Calculated properties

Q: What does r2SCAN give for Y3Pt2Ag3 [P-62m]?
A: The volume is 21.9 Å³/atom.

Task: estimate the PBEsol result for PbMn2S6 [P-31m] (remark: not the ground state).
Answer: volume 19.3 Å³/atom

Task: estimate the PBEsol result for SnGe3S4 [Pmmm].
Answer: volume 20.2 Å³/atom

Task: estimate the HSE06 result for Sc2TaNbN4O2 [Pm].
Answer: volume 12.0 Å³/atom